{"formula": "NaMoO₃F", "sg": "#11", "xc": "r²SCAN", "formation energy from the elements [eV atom⁻¹]": -2.39}
{"formula": "MgZr₃Zn₄", "sg": "#139", "xc": "r²SCAN", "modulus of rigidity [GPa]": 47.7, "Young's modulus E [GPa]": 124, "negative ratio of transverse to axial strain": 0.30, "calculated density [g/cm^3]": 6.49, "bulk modulus B [GPa]": 101, "elastic anisotropy index Aᵁ": 1.9}
{"formula": "LiFePtO₄", "sg": "#74", "xc": "r2SCAN+U", "splitting between the top valence band and the next same-spin band [eV]": 0.32}
{"formula": "Cs₂RbVF₆", "sg": "#166", "xc": "r2SCAN+U", "zz component of the Cs electric-field-gradient tensor in its principal axis system [×10²¹ V/m²]": 0.73, "(V_xx − V_yy)/V_zz at the Cs site": 0.01, "magnitude of e²qQ/h at the Cs site [MHz]": 0.061, "Cs NQR frequency ν_NQR (highest line) [MHz]": 0.013, "zz component of the Rb electric-field-gradient tensor in its principal axis system [×10²¹ V/m²]": -0.29, "(V_xx − V_yy)/V_zz at the Rb site": 0.01}